Calculated properties

Calculations on layered hexagonal (held flat) Zn0.67Mg0.33O with Sr on 16.7% of the cation sites (stress-free, one quasi-random Zn24Mg16Sr8O48 cell) with HSE06 on r2SCAN+rVV10 geometries (remark: this method missed its lab check) yield a calculated band-gap energy (counting any defect levels) of 3.3 eV.
With DFT (r2SCAN), we obtain for migration of the Ge interstitial in HfN (Fm-3m) a Q_B(Ge, TS) from Bader charge analysis of -0.32 e, a transition-state germanium magnetic moment of 0 μ_B, a saddle-point relaxation volume of 28.1 Å^3, a minimum Ge-N distance at the transition state of 1.87 Å and a minimum Ge-Hf distance at the transition state of 2.29 Å.
Calculations on a single silver adatom on platinum (111) subjected to 3% in-plane biaxial compression with r2SCAN+rVV10 (remark: this method missed its lab check on metal adatoms; the program warned about an electronic state) yield an E_ad, free-atom reference (negative for exothermic adsorption) of -2.949 eV.
Calculations on the N–C complex (N_O–C_O) in m-ZrO2 (charge +2, spin 1/2, on the O site with 3 Zr at a mean 2.09 Å and the O site with 3 Zr at a mean 2.09 Å, about C1 symmetry, nucleus: O with 3 Zr at 2.08 to 2.18 Å, 2.64 Å from the atom with the most spin) with r2SCAN on HSE06 geometries yield a quadrupolar coupling constant χ of oxygen-17 of 0.63 MHz and an integrated spin magnetization in the atom's Voronoi volume of 0.018 electrons.
With ωB97X-D3(BJ), we obtain for the transition state of the gas-phase protolysis RuCl4 + (CH3)3CNH2 → Ru((CH3)3CNH)Cl3 + HCl (singlet path) an imaginary-mode wavenumber (magnitude) of 417 cm-1 and a sum of Hirshfeld charges on the atoms of the first reactant of -0.11 e.
Calculations on a surface O atom (bonded to H and La, and to Ta of the adsorbate; donating an H bond to O; 0.3 Å above the adsorbate-free surface's top heavy atom) beside the adsorbed product of the step O-Ta(NMe2)4* + H2O → O-Ta(NMe2)3(OH)* + HNMe2 (earlier: Ta(NMe2)5 binds at O-H and loses NMe2 as HNMe2) on hydroxylated hexagonal La2O3(0001), with 10.0 OH per nm² (coverage 0.83 per nm²) with HSE06 ΔSCF on r2SCAN+rVV10 geometries (remark: its lab check passed, but had no case like this; one of several forms of this termination; the surface is metastable, as it has a lower form; the product may have lower forms; a little less sure, as it converged slowly) yield an E_B(O 1s) (adsorbate-free surface E_vac = 0, calibrated to one experimental line) of 534.29 eV.
Calculations on a free-standing (111) slab of polar orthorhombic (Pca21) HfO2 with 6 cation layers (polar axis [001], 1×2 slab with 2 OH⁻ added to the positively poled face and 2 H⁺ to the negatively poled face, 2 Hf replaced by La and 1 O removed per 90 Å² cell, La in the outermost cation layer of the negatively poled face) with r2SCAN+rVV10 (remark: this method missed its lab check; includes a lasting rearrangement of the host) yield a segregation energy relative to the film center (negative if favorable) of -1.862 eV per La.
Calculations on the aqueous cleavage of the Si-Si bond of Si(SiH3)3-SiH3 (a cluster model of silicon) by OH⁻ (3 further explicit waters, etchant at 1 mol/L, associative path) with PBE0-D3(BJ)/SMD//B3LYP-D4 (remark: this method missed its lab check) yield a Gibbs free energy of the reactant complex relative to the separated reactants at 25 °C of 35.6 kJ mol⁻¹, a Gibbs free energy of the first transition state (Si-O bond formation) relative to the separated reactants at 25 °C of 57.0 kJ mol⁻¹, a Gibbs energy change from the separated reactants to the first intermediate (adduct) at 25 °C of 49.7 kJ mol⁻¹, a G(INT2) − G(separated reactants) at 25 °C (bond broken, new group on the center) of 48.2 kJ mol⁻¹, a Gibbs free energy of TS3 (H transfer) relative to the separated reactants at 25 °C of 63.3 kJ mol⁻¹ and a ΔG of the product complex vs. separated reactants (25 °C) of -31.4 kJ mol⁻¹.